Simulation summary

TiCoNiSi6 (space group Cm, #8); r²SCAN; N(E) within ~0.4 eV of E_F 0.277 states/eV per atom
CoAgAl (space group I4mm, #107), (100)-oriented surface, 7.3 Å thick layer; MACE-MPA-0 (machine-learned potential); surface energy 1.6 J/m²
Cd6TeSSe4 (space group Cm, #8); GGA-PBEsol; theoretical density 5.572 g/cc; mean nearest-neighbour distance 2.615 angstrom; unit cell dimension a 22.46 angstrom; b 4.326 angstrom; unit-cell parameter c 7.055 angstrom; β angle of the conventional unit cell 90.10 degrees
YScAlN3 (space group C2/m, #12), (100)-oriented surface, 14.4 Å thick layer; GGA-PBE; ionization energy 3.3 eV
zirconium chloronitride (space group R-3m, #166); optB88-vdW; m_e* 0.85 mₑ
In (space group I4/mmm), (100) surface, 10.1 Å film; GGA-PBEsol; N(E) within ~0.2 eV of E_F 0.507 states/eV per atom
rock-salt muriate of potash (space group Fm-3m, #225), (110)-oriented surface, 11.3 Å thick layer; HSE; electron affinity (EA) 1.2 eV [expt.: KCl (Fm-3m): electron affinity = 0.38 eV (single crystal, additively coloured crystal with K colloids, 300-450 C, assuming metal work function 2.2 eV, electronic conductivity temperature dependence)]
TiTaC2 (space group R-3m, #166); GGA-PBEsol; unit cell dimension a 3.097 angstrom; unit-cell parameter c 15.12 angstrom; theoretical density 10.03 g/cc; mean nearest-neighbour distance 2.181 angstrom; minimum interatomic distance 2.174 angstrom
HfZrC2 (space group R-3m, #166), B incorporated on the C sublattice, on 1 of 32 sublattice sites; r²SCAN (remark: doubtful: the k-mesh, or the interpolation on it, may be too coarse); N(E) within ~0.4 eV of E_F 0.110 states/eV per atom
Si2N2O (space group Cmc21), (010) surface, 5.5 Å film; SevenNet-0 (machine-learned potential); surface energy 2.1 J/m²
W2Se3S (space group Cm), sheet, 1 layer; PET-OMat-S+D3(BJ) (machine-learned potential); energy of cleavage 0.5 J/m²
ZrNbC2 (space group R-3m, #166), neutral Nb on the Zr site, 28-atom supercell, referenced to the pure elements; MACE-MPA-0 (machine-learned potential); defect formation enthalpy ΔH_f 0.7 eV